Calculated properties

amorphous InGaZnO4 of low density (5.24 g/cm³), O atom (bonded to 2 In, 1 Ga and 1 Zn; 3.45 Å from the defect) at interstitial H (charge -1; as H on metal; nearest metals Zn at 1.7 Å, Zn at 1.8 Å, In at 3.1 Å, In at 3.4 Å and Zn at 3.7 Å)
functional: LAK on r2SCAN geometries
remark: such values missed their lab check; a learned potential made the glass; the structure isn't a minimum in HSE06; usually not the lowest form at this charge; includes a lasting rearrangement of the glass
¹⁷O quadrupolar coupling constant C_Q: -2.68 MHz